At the r²SCAN level, Ge2 Ir3 La1 (P6/mmm) shows a volume of 17.7 Å³/atom.

According to r²SCAN, C2 Si1 V5 (I4/mcm) has a shear modulus of 184 GPa and a Young's modulus of 446 GPa.

Measurements on PtTe2 (P-3m1) find a density of 10.16 g/cm³ (moncheite). At the vdW-DF3-opt2 level, PtTe2 (P-3m1) shows a density of 9.98 g/cm³, an energy above competing phases of -74 meV/atom and a states at Fermi level of 0.46 per eV per atom.

As measured, ZnTe (F-43m) has a density of 5.72 g/cm³ and a cohesive energy of 109 kcal/mol. According to r²SCAN, zinc telluride has a density of 5.60 g/cm³, an energy above competing phases of -403 meV/atom and a cohesive energy of 2.43 eV/atom.